Simulation summary

LaCuGa in P31m, neutral interstitial H (H_i), 27 atoms/cell | PBEsol | near-Fermi-level density of states (DOS, window half-width ≈ 0.4 eV) 0.536 states/eV per atom
CoSn2 in I4/mcm, Ru substituting for Co, 1 in 8 | HSE06 | near-Fermi-level density of states (DOS, window half-width ≈ 0.4 eV) 0.313 states/eV per atom
La3In5 in Cmcm | PBEsol | near-Fermi-level density of states (DOS, window half-width ≈ 0.4 eV) 0.777 states/eV per atom | G_VRH 18.38 GPa | isotropic Young's modulus in the Voigt–Reuss–Hill (VRH) scheme 49.74 GPa | Poisson's ratio (Voigt–Reuss–Hill average) 0.353
Ti4WGe3 in C2/c | r2SCAN | near-Fermi-level density of states (DOS, window half-width ≈ 0.4 eV) 0.675 states/eV per atom
ZrRhCuSi2 in I-4m2, neutral Zr-on-Rh antisite, 25-atom cell | HSE06 | near-Fermi-level density of states (DOS, window half-width ≈ 0.4 eV) 0.348 states/eV per atom
IrCo2Ga in F-43m, Co-site Mn (MnCo) (next to 4 Co and 4 Ir), 25% Mn substitution | WC | near-Fermi-level density of states (DOS, window half-width ≈ 0.4 eV) 0.823 states/eV per atom | spin polarization around the Fermi energy -14.95 % | net spin magnetic moment per cell 7.685 μ_B | largest local magnetic moment (spin contribution) 3.025 μ_B
MgZr4Cu in P4/mmm, neutral vacancy on the Cu sublattice (VCu), 24 atoms/cell | LDA | near-Fermi-level density of states (DOS, window half-width ≈ 0.4 eV) 0.869 states/eV per atom
CrAl7 in Fm-3m | PBEsol+SOC | near-Fermi-level density of states (DOS, window half-width ≈ 0.4 eV) 0.513 states/eV per atom | largest local magnetic moment (spin contribution) 2.667 μ_B | maximum magnitude of the site-projected orbital moment 0.010 μ_B
Au8Cu6InGa in Cmmm | WC | near-Fermi-level density of states (DOS, window half-width ≈ 0.4 eV) 0.299 states/eV per atom
HfZrSbAs in P6_3mc, neutral vacancy on the Sb sublattice (VSb), 32 atoms/cell | r2SCAN | near-Fermi-level density of states (DOS, window half-width ≈ 0.4 eV) 0.390 states/eV per atom
NiBiSe in P2_13 | OFR2 | near-Fermi-level density of states (DOS, window half-width ≈ 0.4 eV) 0.502 states/eV per atom
HfWTi3C5 in R3m | HSE06 | near-Fermi-level density of states (DOS, window half-width ≈ 0.4 eV) 0.174 states/eV per atom
ordered Ag2Te0.5S2.5 in I4/m | HSE06 | near-Fermi-level density of states (DOS, window half-width ≈ 0.4 eV) 0.395 states/eV per atom
Pt7Ag in Fm-3m, neutral vacancy on the Pt sublattice (VPt) (next to 2 Ag and 10 Pt), 32 atoms/cell | HSE06 | near-Fermi-level density of states (DOS, window half-width ≈ 0.4 eV) 0.875 states/eV per atom
Pt3Si in Pnma, Al substituting for Si, 1 in 8 | N12 | near-Fermi-level density of states (DOS, window half-width ≈ 0.4 eV) 0.334 states/eV per atom
L12 Ni3Fe, Ni-site Sn (SnNi), substitution level 1/24 | PBEsol | near-Fermi-level density of states (DOS, window half-width ≈ 0.4 eV) 0.945 states/eV per atom | spin polarization around the Fermi energy -61.49 % | net spin magnetic moment per cell 36.75 μ_B | largest local magnetic moment (spin contribution) 2.899 μ_B
Sn7Ge4Si in P3m1 | LDA | near-Fermi-level density of states (DOS, window half-width ≈ 0.4 eV) 0.097 states/eV per atom
Ba5Sr2Ca5 in C2/m | HSE06 | near-Fermi-level density of states (DOS, window half-width ≈ 0.4 eV) 1.218 states/eV per atom
Pt3TaTeSe7 in Pm | LDA | near-Fermi-level density of states (DOS, window half-width ≈ 0.4 eV) 0.375 states/eV per atom
Ta2AgAl3 in P6_3/mmc, neutral vacancy on the Ag sublattice (VAg), 36 atoms/cell | HSE06 | near-Fermi-level density of states (DOS, window half-width ≈ 0.4 eV) 0.201 states/eV per atom
ScHfIrRh in F-43m, Rh-site Ni (NiRh), substitution level 1/8 | HSE06 | near-Fermi-level density of states (DOS, window half-width ≈ 0.4 eV) 0.465 states/eV per atom
TiTaSn4 in I4/mcm, Ta-site Zr (ZrTa), substitution level 1/4 | r2SCAN+SOC | near-Fermi-level density of states (DOS, window half-width ≈ 0.4 eV) 0.627 states/eV per atom
Pt2Cu5Zn in Pbam, Cu-site Mn (MnCu) (site 3 of 3), substitution level 1/20 | HLE17 | near-Fermi-level density of states (DOS, window half-width ≈ 0.4 eV) 0.223 states/eV per atom | spin polarization around the Fermi energy -9.35 % | net spin magnetic moment per cell 4.557 μ_B | largest local magnetic moment (spin contribution) 4.181 μ_B
YHf2Zr3N6 in P-1, neutral native N interstitial (N_i), 36 atoms/cell | HSE06 | near-Fermi-level density of states (DOS, window half-width ≈ 0.4 eV) 0.217 states/eV per atom
Ag2Pd4Al in P1 | r2SCAN-L | near-Fermi-level density of states (DOS, window half-width ≈ 0.4 eV) 0.417 states/eV per atom
PS2 in P-3m1 | LDA | near-Fermi-level density of states (DOS, window half-width ≈ 0.4 eV) 0.349 states/eV per atom
Zr8Al4CN3 in P-3m1, Pb substituting for Al (site 2 of 2), 1 in 12 | HSE06 | near-Fermi-level density of states (DOS, window half-width ≈ 0.4 eV) 0.307 states/eV per atom
LaCoGe3 in I4mm, In substituting for Ge (5-fold site), 1 in 15 | HSEsol | near-Fermi-level density of states (DOS, window half-width ≈ 0.4 eV) 0.272 states/eV per atom
Fe3CoRh4As8 in Cm | LDA | near-Fermi-level density of states (DOS, window half-width ≈ 0.4 eV) 0.496 states/eV per atom
Mn2ZnC in P6_3/mmc, neutral vacancy on the Mn sublattice (VMn), 32 atoms/cell | r2SCAN+rVV10 | near-Fermi-level density of states (DOS, window half-width ≈ 0.4 eV) 0.398 states/eV per atom | spin polarization around the Fermi energy -31.26 % | net spin magnetic moment per cell 35.15 μ_B | largest local magnetic moment (spin contribution) 2.615 μ_B
MnRh in Pm-3m, Ru substituting for Rh, 1 in 16 | r2SCAN | near-Fermi-level density of states (DOS, window half-width ≈ 0.4 eV) 0.801 states/eV per atom | spin polarization around the Fermi energy 63.78 % | net spin magnetic moment per cell 65.45 μ_B | largest local magnetic moment (spin contribution) 3.787 μ_B
Hf2Zr2TaNb3Sn4 in C2 | r2SCAN | near-Fermi-level density of states (DOS, window half-width ≈ 0.4 eV) 0.538 states/eV per atom